Calculated properties

BiSb3S4Br4 in P1
functional: r2SCAN+D3(BJ)
remark: doubtful
hole effective mass m_h* harmonically averaged over directions: 1.062 m_0

NiAg2In4 in R-3m
functional: HSE
E_form: 0.00 eV per atom

IrAg2In3 in P2/m
functional: HSE
DOS near E_F (about ±0.2 eV): 0.306 states/eV per atom

K4HCl2Br in P2/m
functional: GGA-PBEsol
E_form: -1.49 eV per atom

GeNb2GaSb2 in P-4m2
functional: GGA-PBEsol
volume per atom: 18.7 Å³ per atom

BaNiZnAs2 in I-4m2
functional: PBEsol+DMFT
largest long-lived d-shell local moment in the paramagnetic state: 0.155 μB
maximum equal-time d-shell moment: 1.012 μB
quasiparticle mass enhancement: 1.360

Cu3InGa2Te6 in Cm
functional: HSEsol
volume per atom: 27.6 Å³ per atom

AgPbF6 in P-1
functional: MACE-MPA-0 (machine-learned potential)
remark: without LO-TO splitting
maximum zone-center phonon frequency (no LO-TO splitting): 459 cm⁻¹

YGaSe3 in R3m
functional: HSE06+D3(BJ)
computed band-gap energy: 1.14 eV

BaAu2SnS4 in I222
functional: PBEsol+D3
computed band-gap energy: 0.77 eV

Ge7S5SeTe in R3m
functional: B3LYP+SOC
computed band-gap energy: 0.84 eV

SrLaAuS3 in Cmcm
functional: HSE
computed direct band gap: 2.529 eV